Calculated properties

r²SCAN gives monoclinic Na2SrCeS4 [P2/m] a calculated energy gap of 1.16 eV. r²SCAN predicts that cubic TaVRuAl [F-43m] has a N(EF) of 0.037 per eV per atom. HSE gives monoclinic RbThSe2F [P2_1/m] a calculated smallest direct gap of 3.39 eV, a calculated band-gap energy (incl. SOC) of 3.30 eV and a calculated Eg^dir (with SOC) of 3.30 eV. r²SCAN gives tetragonal TaRhPd2 [P4/mmm] a per-atom electron population of the occupied Ta(5d) states of 3.7, a mean energy of the filled tantalum 5d states measured from the Fermi level of -4.01 eV, a per-atom electron population of the occupied Rh(4d) states of 8.3, a mean energy of the filled rhodium 4d states measured from the Fermi level of -3.33 eV, a per-atom electron population of the occupied Pd(4d) states of 9.2 and a mean energy of the filled palladium 4d states measured from the Fermi level of -4.15 eV. r²SCAN gives cubic KCaRhH6 [F-43m] a Pugh's ductility index (B/G) of 1.79, a compressional wave velocity of 4.81 km/s, a S-wave velocity VS of 2.72 km/s, a mean sound velocity vm of 3.02 km/s, a θD of 396 K and a lower limit of lattice thermal conductivity of 1.1 W/m·K. r2SCAN+rVV10 predicts that monoclinic BaLa5Bi6 [C2/m] has an enthalpy of formation of -1.23 eV atom⁻¹. r²SCAN gives cubic antiperovskite lithium oxide bromide a Pugh's ductility index (B/G) of 1.33, a compressional wave velocity of 5.83 km/s, a S-wave velocity VS of 3.57 km/s, a mean sound velocity vm of 3.94 km/s, a θD of 508 K and a lower limit of lattice thermal conductivity of 1.4 W/m·K. r²SCAN gives orthorhombic ordered Hf0.5Zr0.5Au3 [Pmm2] a mean ε2 over 800–2500 nm (interband only, no Drude term) of 28.